DFT results

## Si<sub>2</sub>SbTe<sub>2</sub>Se (Pm, #6), fixed Ge<sub>2</sub>SbTe<sub>2</sub>Se cell
rVV10 results
density of states within about 0.4 eV of the Fermi level: 0.253 states/eV per atom

## MnTe<sub>2</sub> (manganese ditelluride) (C2/m, #12)
rev-vdW-DF2 results
density of states within about 0.4 eV of the Fermi level: 0.735 states/eV per atom
spin polarisation near the Fermi level: -15.70 %
largest spin moment on one atom: 2.983 μB
measured: MnTe2 (pyrite, Pa-3): ordered moment 5 μB (for Mn)

## SnGe<sub>10</sub>C<sub>3</sub> (Imm2, #44)
BEEF-vdW results
density of states within about 0.4 eV of the Fermi level: 0.187 states/eV per atom

## HfCoGe (Pnma), +4.5% biaxial strain in the (010) plane, other dimensions held
PBEsol results
density of states within about 0.4 eV of the Fermi level: 0.724 states/eV per atom
energy relative to the unstrained cell: 65.82 meV/atom
mean in-plane stress, positive in tension: 14.41 GPa

## CoGaGe (Pnma, #62), (001) in-plane biaxial strain of -2.25%
vdW-DF-cx results
density of states within about 0.4 eV of the Fermi level: 0.585 states/eV per atom

## Hf<sub>4</sub>NiSb (P4/mcc, #124)
PBEsol results
density of states within about 0.4 eV of the Fermi level: 0.952 states/eV per atom

## Nb<sub>4</sub>TiC<sub>3</sub> (P6<sub>3</sub>/mmc, #194)
PBEsol results
density of states within about 0.4 eV of the Fermi level: 0.667 states/eV per atom

## WSi<sub>2</sub> (tungsten disilicide) (Pnma, #62)
LDA results
density of states within about 0.4 eV of the Fermi level: 0.104 states/eV per atom